low-density non-crystalline InGaZnO₄ (mass density 5.53 g/cm³), O atom (bonded to 1 In, 1 Ga and 1 Zn; 2.90 Å from the defect) at an O vacancy (charge +2; the missing O was bonded to 1 Ga and 2 Zn; nearest metals Zn at 2.2 Å, Ga at 2.3 Å, Zn at 2.5 Å, Zn at 3.1 Å and Ga at 3.7 Å) | r2SCAN (remark: such values missed their lab check; a learned potential made the glass) | quadrupole coupling C_Q of ¹⁷O: 5.12 MHz | field-gradient asymmetry η: 0.83